Computed values

With transition-state theory with Eckart tunneling on ωB97M-V//ωB97X-D3(BJ), we obtain for SiBr4 + HCl → SiBr3Cl + HBr (gas-phase protonolysis) (remark: this method missed its lab check on rates) a common logarithm of the limiting high-pressure reaction probability per collision at 100 °C of -26.8, a common logarithm of the limiting high-pressure reaction probability per collision at 200 °C of -21.9, a common logarithm of the limiting high-pressure reaction probability per collision at 300 °C of -18.6 and a common logarithm of the limiting high-pressure reaction probability per collision at 400 °C of -16.3.